First-principles data

- arsenopyrite-type IrN₂, biaxially strained by +1.2% in the (010) plane: r2SCAN+D3(BJ)-ATM cell volume per atom 9 Å³ per atom
- O2 Te1 (Fdd2), [100], [010] shear strain component = +1.5%: PBEsol (remark: doubtful: it relaxed to a cell whose proportions differ from the given one's by over 8%) min. optical phonon freq. at Γ (imag. as negative) 139.3 cm⁻¹
- As2 Ge1 Mg2 P2 Pb1 (C2): PBEsol bulk modulus 55 GPa
- MgPb4SSe4 (R3m): PET-OMAD-S (machine-learned potential) ΔH_f -0.5 eV per atom
- O2 Sr1 (Cmcm), cell parameters taken from CaO₂: HSE06 theoretical band gap E_g 4.8 eV
- GaAl3N2As2 (Cmm2): MN15-L electronic DOS in a window of about ±0.2 eV centered on the Fermi energy 0.122 states/eV per atom
- ordered Mg₀.₇₅Zn₀.₂₅O (P6̄m2), uniaxial strain ∥ [112̄0]: +1%: PBEsol (remark: without LO-TO splitting) highest Γ-point phonon frequency 574 cm⁻¹
- ScBiO3 (C2/m): PBEsol theoretical minimum direct band gap 2.806 eV
- NbFePt2 (P4/mmm): LDA (VWN) net magnetization 0.2 μ_B/atom
- In3Ga2P3Sb2 (R3m), +1% uniaxial strain along [1-100]: PET-OMat-S+D3(BJ) (machine-learned potential) (remark: without LO-TO splitting) highest Γ-point phonon frequency 346 cm⁻¹
- Ba2 F1 O3 Sc1 (P4/nmm), uniaxial strain ∥ [001]: -1.6%: HSEsol theoretical band gap E_g 5.1 eV
- SnSi2CGe2 (P3m1): PBEsol (remark: doubtful: it relaxed to a cell whose proportions differ from the given one's by over 8%) cell volume per atom 19 Å³ per atom
- Au1 Cl2 Cs3 (I4/mmm): mBEEF theoretical minimum direct band gap 3.173 eV
- Ga1 In2 N3 (P3̄m1), at 5 GPa: GLLB-SC theoretical band gap E_g 1.3 eV
- F6 Na1 Ta1 (Fm3̄m): MS2 theoretical band gap E_g 6.8 eV
- C2 Ti1 V3 (P3m1): SevenNet-0 (machine-learned potential) cell volume per atom 12 Å³ per atom
- wurtzite-stannite Cu₂CdSiS₄: AM05 theoretical minimum direct band gap 1.310 eV; vs measured: band gap = 2.45 eV (orthorhombic)
- Fe2 Ga3 Ru1 (P4/mmm): PBEsol cell volume per atom 12 Å³ per atom
- ordered Ga₀.₇₅Al₀.₂₅Sb₀.₂₅P₀.₇₅ (Pm), cell parameters taken from Ga₃AlSbAs₃: PBEsol min. optical phonon freq. at Γ (imag. as negative) 50.66 cm⁻¹
- BSe (R-3m): evGW0@PBEsol theoretical band gap E_g 3.0 eV
- Hf2 Ru1 Si2 (Immm): PBEsol min. optical phonon freq. at Γ (imag. as negative) 126.2 cm⁻¹
- Ag1 Cu5 (P4/mmm): SCAN+rVV10 electronic DOS in a window of about ±0.2 eV centered on the Fermi energy 0.284 states/eV per atom
- GeSi2 (I-4m2): LDA cell volume per atom 21 Å³ per atom
- GeSi7 (Cm), -2.4% biaxial strain in the (001) plane, other dimensions held: GFN1-xTB (tight binding) min. optical phonon freq. at Γ (imag. as negative) 70.72 cm⁻¹